* Zr2Ir6B (Fm-3m, No. 225): HSE06 DOS within ~0.2 eV of EF 0.295 states/eV per atom
* SrMgPd2Ga (I-4m2, No. 119), (1 0 0)-oriented surface, film thickness 4.2 Å: r²SCAN+SOC (remark: doubtful) DOS within ~0.2 eV of EF 0.447 states/eV per atom
* Hf2S3 (R-3, No. 148), (11-20)-oriented surface, film thickness 9.1 Å: HSE06 DOS within ~0.2 eV of EF 0.254 states/eV per atom
* Hf4SiP (P4/mcc), (101) surface, 6.0 Å film: MVS DOS within ~0.2 eV of EF 0.573 states/eV per atom
* Nb4WMo5 (P4/mmm, No. 123), (1 1 0)-oriented surface, film thickness 6.8 Å: PBEsol DOS within ~0.2 eV of EF 1.199 states/eV per atom
* InGeTe3 (P21/m, No. 11), (0 1 0)-oriented surface, film thickness 8.5 Å: PBEsol DOS within ~0.2 eV of EF 0.395 states/eV per atom
* La3In2Ga2 (C2/m), (001) surface, 7.8 Å film: r2SCAN DOS within ~0.2 eV of EF 0.913 states/eV per atom
* Sc5ZrRu6 (Immm), (001) surface, 20.2 Å film: PBEsol DOS within ~0.2 eV of EF 0.800 states/eV per atom
* LiMgPdSn-type CrFeCoGe, (1 1 0)-oriented surface, film thickness 6.0 Å: PBEsol (remark: doubtful) DOS within ~0.2 eV of EF 1.191 states/eV per atom, spin polarisation near the Fermi level 52.25 %, highest spin magnetic moment among all atomic sites 2.287 μB
* VWFe2, (110) film, about 8 Å thick, with Ni for the outermost Fe: HSE12s DOS within ~0.2 eV of EF 0.570 states/eV per atom
* Nb2B3 (Cmcm, No. 63), (0 0 1)-oriented surface, film thickness 7.8 Å: r2SCAN DOS within ~0.2 eV of EF 0.264 states/eV per atom
* half-Heusler HfRuSb, (1 1 0)-oriented surface, film thickness 17.7 Å: r2SCAN DOS within ~0.2 eV of EF 0.986 states/eV per atom
* V5Mo (C2/m), (110) surface, 11.0 Å film: r2SCAN DOS within ~0.2 eV of EF 1.433 states/eV per atom
* Ag4SnSb (P4/mmm, No. 123), (1 1 0)-oriented surface, film thickness 10.5 Å: PBEsol DOS within ~0.2 eV of EF 0.268 states/eV per atom
* Mo2AlC (R3m, No. 160), (11-20)-oriented surface, film thickness 4.5 Å: HSE06 DOS within ~0.2 eV of EF 0.397 states/eV per atom
* Au4InSn2 (Pbam, No. 55), (0 1 0)-oriented surface, film thickness 15.6 Å: HSE06 DOS within ~0.2 eV of EF 0.281 states/eV per atom